Simulation summary

formula; symmetry; system; theory; remark; result
NbC; Fm-3m; Co migration by the vacancy mechanism, on C's site, paired with a vacancy of C; HSE06 on r2SCAN geometries; "not checked against measurements; a hybrid on so coarse a k-mesh is unreliable in a metal; activation energies built on it missed their lab check"; migration energy for three-dimensional diffusion 2.33 eV
the reaction CH3CO* → CH2CO* + H* on Ir(111) precovered with 15.5 Zn per nm²; -; 1.03 nm² cell; r2SCAN+rVV10//rev-vdW-DF2; not checked against measurements; reaction energy relative to isolated adsorbed species, without coadsorbate interactions 0.97 eV
hydrogenated amorphous silicon carbonitride (SiCN:H) with 39% H (modelled as Si36N22C28H54); -; one N2 molecule, at one cell's lowest site, centred 2.75 Å from the nearest atom of the undisturbed glass, closest contact N to H 2.65 Å; PBE0-D3(BJ) on r2SCAN+rVV10 geometries; "not checked against measurements; the glass is a bond-switching model"; solution energy (relative to the free gas, negative if bound) -0.26 eV
amorphous WO3 with 4.1 OH per nm² (a model of tungsten's native oxide); -; "reaction MoCl5 → MoCl4* + Cl* at a full inhibitor layer of (dimethylamino)trimethylsilane (bound by SiMe3(NMe2) + H* → SiC3H9* + C2H7N; 2.7 per nm²), less one molecule per cell,, 1.46 nm² cell, gas at 10 Pa"; transition-state theory on HSE06-D3(BJ)//r2SCAN+rVV10; "not checked against measurements; from a constrained structure, not a true saddle; one patch of a glass that a learned potential made; the product can fall back, so it assumes a further step that takes 1 s; with estimated vibrations"; "log10 of the site-normalised net rate (s⁻¹) at 250 °C, parallel reactions not considered -4.1; log10 of the site-normalised net rate (s⁻¹) at 400 °C, parallel reactions not considered -6.2; log10 of the site-normalised net rate (s⁻¹) at 550 °C, parallel reactions not considered -7.5"